Calculated properties

According to MACE-MPA-0 (machine-learned potential), a neutral Cu-on-Ge antisite defect (4-fold site) in tetragonal Ca₂Pt₄CuGe₃ (P-4m2) (30-site supercell, all Δμ = 0 relative to the elemental phases) has a ΔEf of 0.79 eV.
According to PET-MAD-S 1.6 (machine-learned potential), a neutral Al vacancy in PtZn2Al (P63/mmc) (32-atom cell, from the pure elements) has a ΔEf of 1.71 eV.
According to TM, a neutral Mg vacancy (20-fold site) in Mg3Ag2Al7 (R-3m) (48-atom cell, from the pure elements) (remark: doubtful: it includes the strain energy of another functional's geometry) has a ΔEf of 1.44 eV.
At the DFT-r2SCAN level, a neutral Se-on-S antisite (next to 2 Mo and 1 Nb) in NbMoS2Se2 (P-1) (24-atom cell, from the pure elements) (remark: doubtful: it includes the strain energy of another functional's geometry) shows a ΔEf of 0.38 eV.
At the DFT-HSE06 level, a neutral Y-site vacancy (6-fold site) in hexagonal YNi₂Al₃ (P6/mmm) (36-site supercell, all Δμ = 0 relative to the elemental phases) (remark: doubtful: it includes the strain energy of another functional's geometry) shows a ΔEf of 3.69 eV.
According to DFT-r2SCAN, a neutral Sn-on-Si antisite defect (site 4 of 5) in orthorhombic SnSi₅C₃Ge₃ (Pmm2) (48-site supercell, all Δμ = 0 relative to the elemental phases) has a ΔEf of 0.69 eV.
At the DFT-HSE06 level, a neutral Se-on-S antisite defect (site 1 of 3) in hexagonal NbW₃S₆Se₂ (P-6m2) (36-site supercell, all Δμ = 0 relative to the elemental phases) (remark: doubtful: it includes the strain energy of another functional's geometry) shows a ΔEf of 0.35 eV.
According to PET-MAD-S 1.6+D3(BJ) (machine-learned potential), neutral interstitial Hf in monoclinic ordered HfS₁.₅Se₀.₅ (Pm) (24-site supercell, all Δμ = 0 relative to the elemental phases) has a ΔEf of -1.35 eV.
According to PET-OMat-S+D3(BJ) (machine-learned potential), a neutral Sb vacancy in CaSb (P63/mmc) (32-atom cell, Sb-rich) has a ΔEf of 1.09 eV.
According to SCAN+rVV10, neutral interstitial Pt in monoclinic SrPt₃P (C2/m) (30-site supercell, all Δμ = 0 relative to the elemental phases) (remark: doubtful: it includes the strain energy of another functional's geometry) has a ΔEf of 0.55 eV.
At the r²SCAN+SOC level, neutral interstitial P in tetragonal La₂RuPt₃P₄ (P-4m2) (30-site supercell, all Δμ = 0 relative to the elemental phases) (remark: doubtful: it includes the strain energy of another functional's geometry) shows a ΔEf of 1.65 eV.
According to DFT-PBEsol, a neutral Si-on-Ge antisite in TaWGe2Si2 (P4/mmm) (24-atom cell, from the pure elements) has a ΔEf of -0.45 eV.
At the DFT-PBEsol level, a neutral Au-site vacancy in tetragonal AuGa₂Se₄ (P-42m) (28-site supercell, all Δμ = 0 relative to the elemental phases) shows a ΔEf of -0.41 eV.
According to OFR2, neutral interstitial C in cubic Nb₃W₅ (Im-3m) (32-site supercell, μ_W at the W-rich limit) (remark: doubtful: it includes the strain energy of another functional's geometry) has a ΔEf of 0.45 eV.
At the SevenNet-0+D3(BJ) (machine-learned potential) level, a neutral Zr-on-Hf antisite defect (site 3 of 3) in trigonal Hf₃ZrS₆Se₂ (P3m1) (36-site supercell, all Δμ = 0 relative to the elemental phases) shows a ΔEf of 0.24 eV.
According to MACE-MPA-0 (machine-learned potential), a neutral Ta-site vacancy (site 1 of 3) in triclinic Ta₃NbC (P-1) (30-site supercell, all Δμ = 0 relative to the elemental phases) has a ΔEf of 3.23 eV.
According to DFT-PBEsol, a neutral Hf vacancy in HfTiWGe6 (P2) (36-atom cell, from the pure elements) has a ΔEf of 3.14 eV.
At the DFT-HSE06 level, neutral interstitial Al in orthorhombic Sr₄MoAlO₈ (Cmmm) (28-site supercell, all Δμ = 0 relative to the elemental phases) (remark: doubtful: it includes the strain energy of another functional's geometry) shows a ΔEf of 1.07 eV.
At the PET-OMat-S (machine-learned potential) level, a neutral In-site vacancy (next to 4 N) in trigonal In₄N₂PAs (P3m1) (32-site supercell, all Δμ = 0 relative to the elemental phases) shows a ΔEf of 4.07 eV.
According to MS-PBEl, a neutral In-site vacancy (next to 6 As) in trigonal In₃As₂Sb (P-3m1) (24-site supercell, all Δμ = 0 relative to the elemental phases) (remark: doubtful: it includes the strain energy of another functional's geometry) has a ΔEf of 1.37 eV.
At the mBEEF level, a neutral Hf-on-Ga antisite defect in hexagonal Hf₄GaSnN₂ (P-6m2) (32-site supercell, all Δμ = 0 relative to the elemental phases) (remark: doubtful: it includes the strain energy of another functional's geometry) shows a ΔEf of 1.30 eV.
At the DFT-HSE06 level, a neutral Si-site vacancy (next to 1 C) in monoclinic SnSi₃C (C2/m) (30-site supercell, all Δμ = 0 relative to the elemental phases) (remark: doubtful: it includes the strain energy of another functional's geometry) shows a ΔEf of -1.48 eV.
According to DFT (LDA), a neutral Pd interstitial in NaLuPd6O8 (Pm-3) (32-atom cell, from the pure elements) (remark: doubtful: it includes the strain energy of another functional's geometry) has a ΔEf of 3.31 eV.
At the DFT-PBEsol level, neutral interstitial O in orthorhombic Hf₂GeSiO₈ (Cmmm) (24-site supercell, all Δμ = 0 relative to the elemental phases) shows a ΔEf of 1.06 eV.